formula, space group, case, functional, remark, result
bare monoclinic ZrO2(-111), -, "ordered monolayer of the amine C8H19N (R-NH2 → RNH2*, R = octyl), 2.25 molecules per nm², 1 per cell", rev-vdW-DF2, this kind of calculation missed its lab check, "SAM thickness (uncoated surface's top atom to molecules' top atom, H atoms excluded) 4.7 Å"
one Pd adatom on freestanding perfect 1H-MoS2 monolayer with the in-plane lattice expanded by 4% biaxially, -, at the saddle point for penetration through the sheet, r²SCAN+rVV10, -, vertical distance from the sheet midplane 1.39 Å; Bader charge of Pd 0.05 e; Hirshfeld magnetic moment of Pd 0.07 Bohr magnetons; total magnetic moment 2 Bohr magnetons; shortest Pd–S distance d_min 2.24 Å; shortest Pd–Mo distance d_min 2.56 Å
(0001) face of ruthenium with atomic oxygen adsorbed in one of every four hcp hollows (2×2 periodicity), -, "HfCl4 adsorbed, 1.01 nm² surface unit cell", optB88-vdW//r²SCAN+rVV10, not checked against measurements, molecular adsorption energy (negative if bound) -2.34 eV
cubic gallium arsenide, -, "substitutional Ta impurity at the Ga site (Ta_{Ga}), charge state 0, 2 unpaired spins, defect concentration 1e20 cm⁻³", r²SCAN + T-matrix and Boltzmann transport, this method missed its lab check; leaves out scattering by the defect's spin or reorientation, lattice thermal conductivity reduction at 300 K 39 %; additional thermal resistivity at 300 K 15 m K/kW
amorphous InGaZnO4 generated with a cooling rate of 270 K/ps, -, "O atom (neighbours Ga at 1.82 Å (which has 3 O), Zn at 1.95 Å (4 O), In at 2.18 Å (6 O); 2.9 Å from the defect) at interstitial H (charge -1; as H on metal; nearest metals Ga at 1.6 Å, Ga at 2.3 Å, In at 2.5 Å, Ga at 3.0 Å and Ga at 3.2 Å)", r²SCAN ΔSCF, "not checked against measurements; a learned potential made the glass; usually not the lowest form at this charge; without the cell's charged background, about 0.2 eV higher per unit of positive charge", O 1s core-level binding energy shift relative to the O average in the defect-free film -0.21 eV
aluminum-doped tetragonal Hf0.5Zr0.5O2 (space group P42/nmc) with Al on 6.25% of its cation sites and compensating vacancies on 1.56% of its O sites, -, "on a (001) polar-phase template at -2% epitaxial strain, in its own energetically favored orientation, one Hf15Zr15Al2O63 quasirandom configuration", r²SCAN, the same calculation in r2SCAN+rVV10 missed its lab check; functionals disagree widely, "average low-frequency dielectric constant at constant strain 61.5; static κ normal to the film at fixed strain, in-plane fourfold axis 101.6; smallest eigenvalue of the static ε_r tensor at zero strain change 18.4; median principal value of the static relative permittivity tensor, constant strain 51.5; highest principal component of the static clamped-strain permittivity 114.5"
clean W(110) surface, -, "reaction RuCpEt(CO)2 → C9H9O2Ru* + H* (by C-H scission; RuCpEt(CO)2 = dicarbonyl(cyclopentadienyl)(ethyl)ruthenium), 1.13 nm² surface unit cell", r²SCAN+rVV10, not checked against measurements, adsorbed-product state energy with respect to the isolated reactants (with annealing of the surface) -5.25 eV
reaction Ni(Cp)* → Ni(cyclo[CCHCHCHCH])* + H* on Ni/Si-terminated NiSi(010) (axes b < a < c), -, -, harmonic transition-state theory on r²SCAN+rVV10//rev-vdW-DF2, the same calculation in rev-vdW-DF2 missed its lab check on barriers, "log10(k_1/s⁻¹), forward step, T = 200 °C -0.4; log10(k_1/s⁻¹), forward step, T = 300 °C 2.0; log10(k_1/s⁻¹), forward step, T = 400 °C 3.7; log10 of the reverse rate coefficient in s⁻¹ per surface site at 300 °C, for unit coverages of the reacting species 2.0"
beryllium-doped tetragonal Hf0.5Zr0.5O2 (space group P42/nmc) with Be on 3.12% of its cation sites and compensating vacancies on 1.56% of its O sites, -, "fully relaxed, single Zr16Hf15BeO63 SQS", HSE, "the same calculation in r2SCAN+rVV10 missed its lab check; the tetragonal cell is distorted, and is tetragonal only on average; the cell is held, and may deform if free", "average low-frequency dielectric constant at constant strain 41.9; smallest eigenvalue of the static ε_r tensor at zero strain change 19.8; median principal value of the static relative permittivity tensor, constant strain 43.3; highest principal component of the static clamped-strain permittivity 62.5"
Bi_4 on 2D hexagonal BN (monolayer), -, "lowest-energy geometry found, no chemical reaction with the support", GGA-PBEsol, the same calculation in r2SCAN+rVV10 missed its lab check, cluster binding energy per atom vs. separated adatoms on the surface (positive = bound) 2.39 eV; E_detach (one atom to an isolated adatom) 4.00 eV; mean adsorption energy per atom relative to free atoms (positive = exothermic) 2.43 eV; ΔE of fission into supported clusters of size 2 and 2 3.39 eV
a-Al2O3 (7.2 OH/nm²), -, "reaction C2H5O* + H* → EtOH at a full inhibitor layer of ethanol (bound by EtOH + OH* → C2H5O* + H2O; 5.4 per nm²), 1.11 nm² surface unit cell", transition-state theory on HSE06-D3(BJ)//r²SCAN+rVV10, r2SCAN+rVV10 missed its lab check on layers' densities and losses; one patch of a glass that a learned potential made; the loss may only thin the layer; the slab has a lower form, "log10 of the net rate per site in s⁻¹ at 150 °C, ignoring competing reactions 7.1; log10 of the net rate per site in s⁻¹ at 250 °C, ignoring competing reactions 9.0; log10 of the net rate per site in s⁻¹ at 350 °C, ignoring competing reactions 10.2; log10 of the net rate per site in s⁻¹ at 450 °C, ignoring competing reactions 10.8"
"(001)-(2×1) surface of Ge, clean away from the reaction site", -, "reaction BH2* → BH* + H* (decomposition of an adsorbed fragment; the group's H moves to a surface Ge atom that is two bonds from its site, and its B atom bonds to a surface Sn atom that is bonded to its site) at the two atoms of one dimer (Ge-BH2 and Sn-H), surface cell area 2.56 nm²", r²SCAN+rVV10, the surface rearranged as it relaxed, interatomic distance of the newly created H-Ge bond in the reaction product 1.55 Å; interatomic distance of the newly created B-Sn bond in the reaction product 2.26 Å
rocksalt-structured Al0.67Sc0.33N with substitutional Hf (18.8% of cation sites) and charge-compensating cation vacancies (6.25% of cation sites), -, "fully relaxed, single Al20Sc16Hf9N48 SQS", GGA-PBEsol, the same calculation in HSE06 missed its lab check, calculated bandgap (counting any defect levels) 0.38 eV
gas-phase DI channel e⁻ + AsF5 → 2e⁻ + AsF4⁺ + F, -, -, B2GP-PLYP-D3(BJ)//ωB97X-D3(BJ), not checked against measurements, "E_th (thermochemical, 0 K) 13.68 eV"
"OH/H-terminated Si(100)-(2×1) (one of each per dimer, all OH on the same side of the dimer row)", -, "O atom (in C2HF3O2; bonded to C, and to Si of the surface) of reacted CF3COOH (inserted into a surface Si-Si bond), surface concentration Γ = 0.85 nm⁻²", PBEsol ΔSCF on r²SCAN+rVV10 geometries, not checked against measurements; other products may be lower, O 1s binding energy shift relative to O bonded to C in gas-phase CF3COOH -2.89 eV
"GeH4/β-Ga2O3(010) adsorption system, bare surface", -, "coverage 0.73 per nm², reacted: split into GeH3 (on O) and H (on Ga), 1 Ge-H bond opened", r²SCAN+rVV10, "not checked against measurements; the surface is metastable, as it has a lower form; other products may be lower", "adsorption energy with surface reaction, referenced to the gas-phase molecule (exothermic negative) -1.77 eV"
the reaction CH3CHCHC* → CH3CCHC* + H* on Al-terminated θ-CuAl2(001), -, -, rev-vdW-DF2, this method missed its lab check, "forward barrier E_a,fwd, referenced to the adsorbed reactant 1.30 eV"
"vacancy-compensated Sr-doped Pca2₁ ZrO2, Sr on 3.12% of cation sites and vacancies on 1.56% of O sites", -, "(111) film, -2% biaxial strain, Zr31SrO63 SQS cell, homogeneous polarization switching with polar and spacer layers interchanged", LDA, not checked against measurements, "polarization switching barrier 38.5 meV per formula unit; energy of the polarization-reversed state with respect to the starting state, for a fixed dopant arrangement 35.3 meV per formula unit; P_sp (half the switching charge along c) 52.2 μC/cm2"
bare Cu(111), -, "reaction Si(nBu)(OH)3 → C4H11O3Si* + H* (by C-H scission; Si(nBu)(OH)3 = butyltrihydroxysilane), 0.88 nm² cell, gas at 10 Pa", transition-state theory on r²SCAN+rVV10, this method missed its lab check on sticking probabilities; assumes that the H is carried off; crowded by its periodic images; with estimated vibrations, "log10 of the net rate per site in s⁻¹ at 150 °C, ignoring competing reactions -3.8; log10 of the net rate per site in s⁻¹ at 250 °C, ignoring competing reactions -3.4; log10 of the net rate per site in s⁻¹ at 350 °C, ignoring competing reactions -3.1; log10 of the net rate per site in s⁻¹ at 450 °C, ignoring competing reactions -2.8"
"W:Hf0.5Zr0.5O2, tetragonal P42/nmc, 6.25% cation-site substitution with 3.12% cation-site vacancies as charge compensation", -, "fully relaxed, single Zr15Hf14W2O64 SQS", r²SCAN, "the same calculation in r2SCAN+rVV10 missed its lab check; the tetragonal cell is distorted, and is tetragonal only on average", energy above the polar orthorhombic phase (Pca2_1) 13.3 meV per formula unit
gas-phase EI fragmentation pathway InF2(NH2) + e⁻ → InF(NH2) + F⁺ + 2e⁻, -, -, PBE0-D3(BJ)//ωB97X-D3(BJ), not checked against measurements, "E_th (thermochemical, 0 K) 21.88 eV"
gas-phase dissociative ionization e⁻ + Zr(OMe)2 → Zr(OMe)⁺ + OCH3 + 2 e⁻, -, -, CCSD(T)//ωB97X-D3(BJ), not checked against measurements; a ground state's spin is unsure, "E_th (thermochemical, 0 K) 11.05 eV"
monoclinic (P21/c) Hf0.5Zr0.5O2 with Ga on 6.25% of the cation sites and compensating vacancies on 1.56% of the O sites, -, "clamped to the polar phase's (001) plane at +1% biaxial strain, in its own lowest orientation, one quasi-random Hf15Zr15Ga2O63 cell", LDA, not checked against measurements, shortest cell edge in the pseudocubic setting 5.035 Å; intermediate edge length of the pseudocubic cell 5.118 Å; longest pseudocubic lattice parameter 5.237 Å
amorphous indium gallium zinc oxide with an atomic ratio of In:Ga:Zn = 2:1:1, -, "O atom (bonded to 1 In and 2 Zn; to 2 In and 2 Zn without the defect; 3.18 Å from the defect) at an O vacancy (charge 0; the missing O was bonded to 2 In and 2 Zn; nearest metals In at 1.3 Å, In at 1.8 Å, Zn at 2.3 Å, Zn at 2.7 Å and Ga at 3.5 Å)", r²SCAN, "such values missed their lab check; a learned potential made the glass; includes a lasting rearrangement of the glass; the sign means little, as η is near 1", nuclear quadrupole coupling constant C_Q of ¹⁷O 2.96 MHz; electric field gradient asymmetry parameter 0.96
an O vacancy holding one H in amorphous In-Ga-Zn oxide (In:Ga:Zn = 1:3:6), -, mean over sites, DD-PBE0, "a learned potential made the glass; not checked against measurements; some of its traps are shallow in r2SCAN, and may ionise in a larger cell", "transition level ε(+/-) measured down from the CBM -0.05 eV; E_CBM − ε(+1/-1), with any energy-lowering hop made in each charge state -0.11 eV"
cubic germanium, Fd-3m, "(100) biaxial tension, equal in-plane strains, zero out-of-plane normal stress", r²SCAN, -, energy relative to the unstrained crystal at 20% in-plane biaxial strain 437.2 meV/atom
the gas-phase reaction MoOF3 + SiH4 → Mo(O)HF2 + SiH3F, -, -, PBE0-D3(BJ), -, magnitude of the imaginary frequency at the transition state 266 cm⁻¹; breaking Si-H bond length in the transition state 1.751 Å; breaking Mo-F bond length in the transition state 2.052 Å; forming Mo-H bond length in the transition state 1.812 Å; forming F-Si bond length in the transition state 1.860 Å
4H-silicon carbide, P6_3mc, "substitutional P impurity at the C site (P_{C}), 4H polytype, charge +1, on the C site with 4 Si at 1.89 Å, atom: C with 4 Si at 1.86 to 1.90 Å, 3.2 Å from the defect", r²SCAN ΔSCF, such values missed their lab check, C 1s core-level shift relative to the same site in the perfect crystal 0.46 eV; C 1s binding energy minus its site-averaged value in the defect-free lattice 0.43 eV; initial-state C 1s binding-energy shift with respect to the corresponding site in the pristine crystal 0.48 eV; final-state term of the C 1s CLS (referenced to the equivalent site in the defect-free bulk) -0.02 eV
the first intermediate in the aqueous cleavage of the Si-O bond of SiF3-OSi(OH)3 (a cluster model of SiO2) by HF, -, "3 further explicit waters, etchant at 1 mol/L, associative path; at this point: adduct", B3LYP-D4/C-PCM, -, length of the Si–O bond to the leaving group 1.649 Å
B4 zinc oxide, -, "substitutional Mg impurity at the Zn site paired with a substitutional Si impurity at the Zn site (Mg_{Zn}–Si_{Zn}), charge state +2", r²SCAN, -, Bader partial charge q on one oxygen atom lying 3.4 Å from the defect center -1.36 e; average Bader charge of 2 Zn atoms 4.3 Å from the defect center 1.28 e; average Bader charge of 2 Zn atoms 4.6 Å from the defect center 1.28 e
clean Mo(110) surface, -, "reaction Ru(tmm)(CO)3 → Ru(tmm)(CO)3* (between the inhibitors; Ru(tmm)(CO)3 = tricarbonyl(trimethylenemethane)ruthenium) at a full inhibitor layer of bis(dimethylamino)dimethylsilane (bound by SiMe2(NMe2)2 → SiC6H17N2* + ½ H2; 2.0 per nm²), 1.54 nm² surface unit cell", rev-vdW-DF2//r²SCAN+rVV10, "not checked against measurements; the inhibitors move aside, over an unknown barrier", energy change of reaction from isolated reactants to adsorbed products -3.31 eV
a-HfO2 (6.7 OH/nm²), -, "reaction [CH3O3S]* + HfCl4 → Cl* + [CH3O3S]HfCl3* at a full inhibitor layer of methanesulfonic acid (bound by MeSO3H + OH* → CH3SO3* + H2O; 4.2 per nm²), less one molecule per cell,, cell footprint 1.19 nm², gas pressure set to 10 Pa", transition-state theory on r²SCAN+rVV10, not checked against measurements; one patch of a glass that a learned potential made; other bonds change too; the reference layer relaxed to a lower form; with estimated vibrations, "log10 of the prefactor of the reaction from the adsorbed state in s⁻¹ at 250 °C 13.1; lg(k/s⁻¹) for the reaction starting from the adsorbed state, 250 °C 4.7"